Simulation summary

When rhombohedral GdNi₁₂B₆ in R3̄m is calculated with r²SCAN, the mass per unit volume is 8.18 g/cm3, the formation energy ΔEcp relative to the most competing phases is -41 meV atom⁻¹, the cohesive energy Ec is 5.50 eV atom⁻¹ and the D(EF) is 0.47 per eV per atom.
When monoclinic SrPd₃P₂ in C2/m is calculated with r²SCAN, the mass per unit volume is 7.44 g/cm3, the formation energy ΔEcp relative to the most competing phases is 32 meV atom⁻¹, the cohesive energy Ec is 4.30 eV atom⁻¹ and the D(EF) is 0.43 per eV per atom.
We ran r²SCAN on a (101) slab of tetragonal Pr₅Si₄ in P4₁2₁2 and found that its work function Φ is 3.6 eV.
We ran r2SCAN+rVV10 on monoclinic Ag₂HgGeTeSe₃ in Cm (remark: with most of the surface rearranged) and found that its elongation of the equilibrium crystal shape is 1.01, its flatness of the Wulff polyhedron is 1.097, its fractional area of the dominant set of symmetry-equivalent faces on the Wulff polyhedron is 30 %, its area-weighted mean surface energy from the Wulff construction is 0.38 J/m2, its formation energy of a 5-nanometer particle is -0.099 eV atom⁻¹ and its particle sphericity from the Wulff construction is 0.93.
We ran r2SCAN+U+rVV10 on BaPr2NiO5 in Immm and found that its mass per unit volume is 6.86 g/cm3 and its formation energy ΔEcp relative to the most competing phases is -25 meV atom⁻¹.
We ran HSE06 on Tl3LaO6 in P21/m and found that its theoretical minimum direct energy gap is 1.46 eV.
We ran the study of a defect (r2SCAN, against HSE06's band edges, with one trapped carrier's self-interaction removed) on the As_Se defect in orthorhombic Sc₂Se₃ in Fddd and found that its mid-gap defect formation energy in the most favourable chemical-potential limit is 1.03 eV and its E_form (lowest-energy defect site, midgap EF, growth conditions favouring the defect) is 1.03 eV.
When a (21̄0) slab of triclinic Li₄Mn₃OF₁₁ in P1 is calculated with r2SCAN+U (remark: may be polar), the surface formation energy is 0.4 J/m2.
When cubic Fe₃Ni₂N in P4₁32 is calculated with r²SCAN, the lowest E_f (antisite pair) is 0.11 eV.
We ran r2SCANh on orthorhombic KGe₃As₃ in Pnma and found that its theoretical bandgap is 1.7 eV.
We ran r²SCAN on Pr2N in R-3m and found that its mass per unit volume is 6.46 g/cm3, its formation energy ΔEcp relative to the most competing phases is 39 meV atom⁻¹ and its D(EF) is 0.37 per eV per atom.
Measurements on LiInS2 (Pna21) find a band gap of 3.6 eV. When β-NaFeO2-type LiInS₂ is calculated with HSE06, the theoretical minimum direct energy gap is 3.32 eV.
When orthorhombic CaAg₂Bi₂ in Cmcm is calculated with r²SCAN, the total magnetic moment per atom is 0.0 μB per atom.
When orthorhombic Ba₂ZnSb₂ in Ibam is calculated with r2SCAN+rVV10, the mass per unit volume is 5.46 g/cm3, the formation energy ΔEcp relative to the most competing phases is -58 meV atom⁻¹ and the cohesive energy Ec is 3.42 eV atom⁻¹.
When Ba3Lu2O6 in I4/mmm is calculated with r²SCAN, the E_f is -3.3 eV atom⁻¹.
When rhombohedral CoMo₁₇N₃₆ in R3m is calculated with r²SCAN (remark: the magnetic order is undecided), the maximum magnetic moment on an individual atom is 2.28 Bohr magnetons, the magnetization is 0.00 T, the magnitude of the spin polarisation P at the Fermi energy is 0.00 % and the lowest energy among non-FM spin configurations, referenced to FM is -4 meV per magnetic atom.
When the Caᵢ defect in monoclinic BiIn₂GaS₆ in P2₁/m is calculated with the study of a defect in DD-RSH-CAM (with r2SCAN+rVV10's lattice and size correction), the DD-RSH-CAM donor ionization energy is 0.56 eV and the min(ET − EV, EC − ET) for the deepest defect level in DD-RSH-CAM is 0.56 eV.
We ran r²SCAN on hexagonal Rb₂Se₂ in P6̄2m and found that its mass per unit volume is 3.46 g/cm3, its formation energy ΔEcp relative to the most competing phases is -35 meV atom⁻¹ and its cohesive energy Ec is 2.75 eV atom⁻¹.
When monoclinic Bi₄Sb₃S in Pm is calculated with r2SCAN+rVV10, the atomic volume is 31 A^3/atom.
We ran r2SCAN+rVV10 on orthorhombic ScSbSe₃ in Pnma and found that its K0 is 34 GPa.
When Y11Al20MoO48 in F222 is calculated with r²SCAN (remark: the magnetic order is undecided), the lowest energy among non-FM spin configurations, referenced to FM is 0.0 meV per magnetic atom.
We ran DD-r2SCANH with spin-orbit coupling on trigonal MgGeTeO₆ in P3̄1c and found that its minimum direct energy gap less the fundamental gap with the dielectric-dependent hybrid DD-r²SCANH is 0.11 eV.
We ran r²SCAN on the (10-10) surface of Rh2Zn3Sn2 in P63/mmc and found that its surface formation energy is 1.1 J/m2.
When a (100) slab of orthorhombic Sr₂Si₅N₈ in Pmn2₁ is calculated with r²SCAN, the surface formation energy is 2.0 J/m2.
We ran r²SCAN on D023 TiAl₃ in I4/mmm and found that its atomic volume is 16 A^3/atom.
When monoclinic BiTa₃O₉ in P2₁/m is calculated with HSE06, the theoretical bandgap is 4.3 eV.
When the (0001) surface of Sc5Pd3 in P63/mcm is calculated with r²SCAN, the work function Φ is 3.2 eV.
We ran r2SCAN+rVV10 on the (100) surface of Ti2Sn3O10 in Cmm2 and found that its surface formation energy is 1.3 J/m2.
When a (112̄0) slab of rhombohedral Sr₁₂CaAu₇ in R3̄ is calculated with the study of adsorption in HSE06+D4 (starting from r2SCAN's structures), the adsorption energy of hydrogen from HSE06 with the D4 dispersion correction is -0.44 eV.
When rhombohedral SbSiTe₃ in R3̄ is calculated with the study of doping limits (r2SCAN+rVV10, against HSE06's band edges), the p-type pinning level E_pin − E_VBM is -0.54 eV.
When a (110) slab of tetragonal MnSn₂ in I4/mcm (slab: large) is calculated with RPBE, the ΔE_SH* (RPBE) is -0.73 eV, the ΔE_NH₃* (RPBE) is -0.18 eV and the ΔE_SH* − ΔE_NH₃* calculated with RPBE is -0.55 eV.
When cubic ZrTi₁₆Fe₁₅ in Fm3̄m is calculated with r²SCAN, the maximum magnetic moment on an individual atom is 1.99 Bohr magnetons, the magnetization is 0.13 T and the magnitude of the spin polarisation P at the Fermi energy is 11 %.